Computed values

- 4H-SiC in P63mc, Ge on Si's site next to Ti on Si's site, 4H polytype, charge 0, on the Si site with 4 C at 1.89 to 1.90 Å and the Si site with 4 C at 1.88 to 1.89 Å, atom: Ti with 4 C at 2.00 to 2.01 Å, part of the defect: HSE06 ΔSCF on r2SCAN geometries (remark: such values missed their lab check, which had only other elements) core-level Ti 2p binding-energy shift (relative to Ti on Si's site at charge 0) -0.04 eV
- alpha-Al2O3 in R-3c, Y on Al's site next to a vacancy of O, charge +1, spin 1/2, about C1 symmetry, nucleus: Al with 5 O at 1.75 to 1.97 Å, 3.83 Å from the atom with the most spin: DFT-HSE06 (remark: the isotropic part lacks core polarization) principal ²⁷Al hyperfine value (smallest in size) 18.7 MHz, principal ²⁷Al hyperfine value (middle in size) 18.8 MHz, principal ²⁷Al hyperfine value (largest in size) 33.3 MHz
- c-BN, Be–Si complex (Be_B–Si_B), charge 0, atom: N with 2 B at 1.53 Å, 1 Si at 1.65 Å and 1 Be at 1.66 Å, 1.7 Å from the defect: PBEsol ΔSCF on r2SCAN geometries (remark: such values missed their lab check) core-level N 1s binding-energy shift (relative to the perfect crystal) -0.52 eV
- CH₂C(C)C(CH₃)CO* + O* → CHC(C)C(CH₃)CO* + OH* on Ru(10-15): harmonic transition-state theory on r2SCAN+rVV10//rev-vdW-DF2 (remark: the same calculation in rev-vdW-DF2 missed its lab check on barriers; the barrier may be far too high, as the path may not begin at the reactant's lowest pose) log10 of the forward rate constant in s⁻¹ (200 °C, per site at unit coverages) -7.2, log10 of the forward rate constant in s⁻¹ (300 °C, per site at unit coverages) -3.6, log10 of the forward rate constant in s⁻¹ (400 °C, per site at unit coverages) -1.2, log10 of the backward rate constant in s⁻¹ (300 °C, per site at unit coverages) 0.8
- ordered In₀.₂₅Al₀.₇₅As in P-43m, Ta dopant on an Al site (Ta_Al), ordered alloy: DD-RSH-CAM (remark: a charge may not be stable) lowest stable charge -1 e
- free-standing HfO₂ slab (parent phase: polar orthorhombic Pca21, orientation: (101), cation layers: 8), P ∥ c, F⁻(ads) on the P+ face and substitutional F_O on the P− face, 2 of each per 36 Å² cell: r2SCAN on r2SCAN+rVV10 geometries (remark: not checked against measurements; includes the effect of the field from its faces' net charge; the bare film is only metastable; it may have no barrier to the lower form; only metastable) energy change from the bare film (per pair of charges put on the faces, taking up HF and giving off H2O, negative if favorable) -2.949 eV
- zinc-blende GaAs in F-43m, Mg on Ga's site next to interstitial Li, charge 0, atom: Li with 4 As at 2.48 to 2.51 Å, 1 Mg at 2.89 Å and 5 Ga at 2.89 to 2.92 Å, part of the defect: DFT-r2SCAN Bader charge of Li (ground state) 0.84 e
- polar orthorhombic (Pca21) Hf0.5Zr0.5O2 with Sr on 6.25% of the cation sites and Ta on 12.5% of the cation sites, stress-free, one quasi-random Hf13Zr13Ta4Sr2O64 cell, uniform polarization reversal through the tetragonal structure: HSE06 on r2SCAN+rVV10 geometries (remark: not checked against measurements) switching barrier 47.5 meV per formula unit
- AbbA BccB → AbbA CaaC sliding of GaSe-type In₂SSe (Se-In-In-S from the bottom) on GaSe-type In₂SSe (S-In-In-Se from the bottom), stacking listed bottom to top, anions in uppercase: DFT (LDA) (remark: the same calculation in r2SCAN+rVV10 missed its lab check) width of a shear domain wall (Frenkel-Kontorova model) 3.47 nm
- silicon-rich hydrogenated amorphous silicon nitride (SiN:H) with 13% H (modelled as Si52N56H16), reaction Si-H + H2 → Si-H + H2 of one molecule with one Si-H bond, at one 1.49 Å bond picked for a low transition state, with the attacked Si bonded to 1 H, 2 N and 1 Si, and the leaving H to 1 Si, in the product: r2SCAN+rVV10 (remark: the glass is a bond-switching model) Bader charge of the attacked Si 2.27 e, Bader charge of the molecule's attacking H -0.65 e
- wurtzite AlN in P6₃mc, Ga–Hf complex (Ga_Al–Hf_Al), charge 0, spin 1/2, about C1 symmetry, nucleus: Ga with 4 N at 1.93 to 1.95 Å, part of the defect, 3.14 Å from the atom with the most spin: DFT-HSE06 quadrupole coupling eQVzz/h of ⁶⁹Ga 6.38 MHz, field-gradient asymmetry η 0.69, net spin on the atom (in its Voronoi cell) 0.009 electrons, net s spin on the atom (in its PAW sphere) -0.001 electrons, net d spin on the atom (in its PAW sphere) 0.002 electrons
- fluorinated bixbyite Y₂O₃(111) slab with 3.1 bridge-site F atoms per nm² of surface, O atom (in ClMoO2; bonded to Mo) of reacted MoO2Cl2 (split into ClMoO2 (on O and Y) and Cl (on Y)), adsorption density 0.52 nm⁻²: r2SCAN ΔSCF on r2SCAN+rVV10 geometries (remark: not checked against measurements; other products may be lower) initial-state part of the O 1s shift (relative to O bonded to Mo in gaseous MoO2Cl2) -0.89 eV
- adsorbate-free Au(111) surface, ordered monolayer of the alkyne C6H10 (R-C≡CH → RCC* + ½ H2, R = butyl), 4.58 × 10¹⁴ molecules/cm², 1 per cell: optB88-vdW on rev-vdW-DF2 geometries (remark: not checked against measurements; without the herringbone reconstruction) reaction energy per molecule (from the uncoated surface and the gas, negative if favourable) -0.14 eV
- orthorhombic (Pca2_1) Hf₀.₅Zr₀.₅O₂(001) ferroelectric capacitor with Ta-terminated TaN(111) electrodes at zero bias, ordered alloy, 8 cation layers thick, TaN (NaCl structure) strained to the film's in-plane lattice, single-domain state, abrupt interfaces, polarization zero at cubic fluorite: LDA on r2SCAN+rVV10 geometries (remark: the same calculation in r2SCAN+rVV10 missed its lab check; an electrode reconstructed; includes any change in the interface's bonding) change in the electron barrier on polarization switching (pointing away from the electrode minus toward it) -0.76 eV
- amorphous In-Ga oxide (In:Ga = 1:5), nearest metal to an H on metal at an O vacancy holding one H (charge -1; with two electrons trapped on metals): LAK on r2SCAN geometries (remark: such values missed their lab check; a learned potential made the glass; some sites may ionize in a larger cell; some sites include a lasting rearrangement of the glass; most sites are probably less stable than at charge +1) size of the quadrupole coupling C_Q of ⁷¹Ga (mean over 22 sites where that is Ga) 21.3 MHz, size of the quadrupole coupling C_Q of ⁷¹Ga (lowest of 22 sites where that is Ga) 7.8 MHz, size of the quadrupole coupling C_Q of ⁷¹Ga (highest of 22 sites where that is Ga) 38.0 MHz, scatter (1σ) of the size of the quadrupole coupling C_Q of ⁷¹Ga (over 22 sites where that is Ga) 7.8 MHz, size of the quadrupole coupling C_Q of ⁷¹Ga (mean over the 11 sites where it's bonded to 3 O and 1 H) 21.9 MHz, size of the quadrupole coupling C_Q of ⁷¹Ga (mean over the 10 sites where it's bonded to 4 O and 1 H) 19.4 MHz
- a-InGaO (In:Ga = 1:2), Ga atom (bonded to 4 O; 3.52 Å from the defect) at an O vacancy holding two H (charge 0; as two H on metals; the missing O was bonded to 2 In and 1 Ga; nearest metals Ga at 1.9 Å, Ga at 2.7 Å, In at 2.9 Å, Ga at 3.2 Å and In at 3.3 Å): DFT-r2SCAN (remark: not checked against measurements; a learned potential made the glass; with the core hole its sign may differ) initial-state Ga 1s binding-energy shift (relative to its element's mean in the defect-free film) 0.04 eV, initial-state Ga 1s binding-energy shift (relative to the same atom without the defect) -0.21 eV
- otherwise bare AlAs(110), reaction C(CH3)3* → H* + CH2C(CH3)2(g) (β-hydride elimination; the group's β H atom goes to the Al atom that bore the alkyl) at two bonded surface atoms (Al-C(CH3)3 and bare As), surface cell area 1.36 nm²: r2SCAN+rVV10 length of the new H-Al bond in the product 1.58 Å
- Sb at the Σ5 symmetric tilt grain boundary with [001] tilt axis and (310) GB plane in bcc Mo, most favorable segregation site, 1 solute per 0.78 nm²: DFT-r2SCAN shortest Sb-Mo distance from the solute 2.68 Å, Bader charge of the Sb solute -0.47 e, Voronoi volume of the Sb solute 18.4 Å³
- wurtzite AlN with Be on 8.33% of the cation sites and Hf on 8.33% of the cation sites, stress-free, one quasi-random Al40Be4Hf4N48 cell, uniform polarization reversal through the layered hexagonal structure: HSE06 on r2SCAN+rVV10 geometries theoretical band gap (at the transition state) 3.4 eV
- a-InZnO (In:Zn = 1:5), Zn atom (neighbours O at 1.91, 1.94, 1.98 and 2.00 Å; nearest metal Zn at 2.87 Å; 5.08 Å from the defect) at an O vacancy with one H 2.0 Å away (charge 0; as H on metal; the missing O was bonded to 4 Zn; the metals nearest to the vacant site are Zn at 1.9 Å, Zn at 1.9 Å, Zn at 2.3 Å, Zn at 2.4 Å and Zn at 3.4 Å): DFT-r2SCAN (remark: not checked against measurements; a learned potential made the glass; it may ionize in a larger cell; the isotropic part lacks core polarization; this form is never the stable one in HSE06) isotropic ⁶⁷Zn hyperfine coupling 21.1 MHz, principal ⁶⁷Zn hyperfine value (smallest in size) 19.5 MHz, principal ⁶⁷Zn hyperfine value (middle in size) 20.3 MHz, principal ⁶⁷Zn hyperfine value (largest in size) 23.6 MHz
- hydrolysis of the Si-H bond of SiH(GeH₃)₂-H (a cluster model of SiGe) by water assisted by NH₃ in aqueous solution, associative pathway, 3 additional explicit waters, etchant concentration 1 mol/L: ωB97M-V/SMD//B3LYP-D4 (remark: this method missed its lab check) electronic energy of the reactant complex relative to the separated reactants -26.8 kJ/mol, electronic energy of the first transition state relative to the separated reactants (Si-O forms and H transfer) 18.9 kJ/mol, electronic energy of the first intermediate relative to the separated reactants (adduct) 0.6 kJ/mol, electronic energy of the second intermediate relative to the separated reactants (with the bond broken and a new group on the center) 44.5 kJ/mol, electronic energy of the third transition state relative to the separated reactants (H transfer) 50.1 kJ/mol, electronic energy of the product complex relative to the separated reactants -58.1 kJ/mol
- oxygen interstitial near the heterointerface of an amorphous Al₂O₃ film on amorphous In₃GaZn₂O₈, located 2.9 Å from interface 2 within a-Al₂O₃, at q = +2 bonded to 2 Al + 1 In, at q = -2 bonded to 2 Al + 1 Zn: DFT-HSE06 (remark: one site in one model; the defect moves or rebonds away from this site; its depth differs with its charge) net spin moment (charge state +2) 0.00 μB, length of the O atom's shortest bond, to Al (charge state +2) 1.740 Å, intrinsic atomic orbital (IAO) charge of the O atom (charge state +2) -0.88 e
- interstitially incorporated Ir in amorphous In₂O₃, q = -1, cell-to-cell mean: HSE06 on r2SCAN geometries (remark: not checked against measurements; a learned potential made the glass; charge or spin leaves the guest in some cells; an electronic state is unsure; a lower path may be missing) barrier to migrate 10 Å from its lowest site 3.14 eV
- Al(C₂H₅)₃···Cl pre-reaction complex for gas-phase abstraction leading to Al(C₂H₄)(C₂H₅)₂ + HCl, doublet state: PBE0-D3(BJ)//ωB97X-D3(BJ) (remark: not checked against measurements) enthalpy at 298 K relative to the separated reactants -248.0 kJ/mol
- clean rutile GeO₂(110) surface after O → 2 Cl exchange at 3.7 O sites per nm², reaction O(surface) + Cl2(g) → 2 Cl(surface) + 1/2 O2(g), surface unit cell of 1.07 nm²: r2SCAN+rVV10 (remark: not checked against measurements; sensitive to the slab's thickness) mean reaction energy (from zero up to this coverage) -0.25 eV
- reaction Rh(EtCp)(cod)* → Rh(EtCp)* + cod* on Rh(211) precovered with 1.1 (EtCp) per nm², 1.78 nm² cell, cod: 1,5-cyclooctadiene: r2SCAN+rVV10//rev-vdW-DF2 (remark: the same calculation in rev-vdW-DF2 missed its lab check on clean surfaces' barriers; DFT didn't follow the whole path; the slab's lower magnetic state isn't used) energy of the transition state relative to the gas-phase reactant -3.09 eV
- reaction 28/5 CuAl(s) + [CuCl]4(g) → 16/15 Cu9Al4(s) + 2/3 [AlCl3]2(g): r2SCAN+rVV10//rev-vdW-DF2 (remark: this method missed its lab check, putting depositions too far uphill) electronic reaction energy -6.57 eV, reaction free energy with each gas at 1 bar (200 °C) -6.12 eV, reaction free energy with each gas at 1 bar (300 °C) -6.03 eV, reaction free energy with each gas at 1 bar (400 °C) -5.95 eV
- bare Al(111), band of the skeletal bend at C bonded to three C and Ru (mixed with the rock of CH3 bonded to C; the higher in wavenumber of 2 such; one mode per cell) at the reacting site after the step Ru(dmbd)(CO)3 → Ru(dmbd)(CO)2* + CO* (dmbd = 2,3-dimethylbutadiene), 1.1 nm² cell: rev-vdW-DF2 (remark: not checked against measurements; the product may have lower forms) infrared intensity (per cell, field normal to the surface) 0.0 km/mol
- reaction Ru(acac)2(CO)2* → Ru(acac)(CO)2* + acac* on Al/Ru-terminated RuAl(110), acac: acetylacetonate: harmonic transition-state theory on optB88-vdW//rev-vdW-DF2 (remark: the same calculation in rev-vdW-DF2 missed its lab check on barriers; DFT didn't follow the whole path) log10 of the forward rate constant in s⁻¹ (200 °C) 5.3, log10 of the forward rate constant in s⁻¹ (300 °C) 6.7, log10 of the forward rate constant in s⁻¹ (400 °C) 7.7, log10 of the backward rate constant in s⁻¹ (300 °C, per site at unit coverages) -6.8, log10 of the reaction probability per collision from the gas (300 °C) 0.0
- amorphous multicomponent oxide with In, Ga and Zn cations in a mole ratio of 3:2:1, O atom (bonded to 1 In, 1 Ga and 1 Zn; 3.31 Å from the defect) at interstitial H (charge -1; as H on metal; nearest metals Zn at 1.7 Å, In at 2.0 Å, Ga at 3.0 Å, In at 3.3 Å and Zn at 3.4 Å): DFT-r2SCAN (remark: such values missed their lab check; a learned potential made the glass; usually not the lowest form at this charge; includes a lasting rearrangement of the glass) quadrupole coupling C_Q of ¹⁷O 5.22 MHz, field-gradient asymmetry η 0.84
- a-InGaO (In:Ga = 2:1), O atom (bonded to 2 In and 1 Ga at 1.76 to 2.16 Å), quenched sample no. 7, free of defects: DFT-r2SCAN (remark: such values missed their lab check; a learned potential made the glass; the sign means little, as η is near 1) quadrupole coupling C_Q of ¹⁷O 5.62 MHz, field-gradient asymmetry η 0.91
- one bromine atom introduced into the amorphous TiSi structure, ensemble average over cells, strongest binding site half occupied when equilibrated with ideal Br₂ gas: DFT-r2SCAN (remark: not checked against measurements; a site's energy may be too low, if the glass itself settled; a most stable site has a host atom moved to another place, and a lower one may have been missed; a learned potential made the glass) log10 of the gas pressure in bar (25 °C) 23.2, log10 of the gas pressure in bar (100 °C) 20.5, log10 of the gas pressure in bar (400 °C) 15.5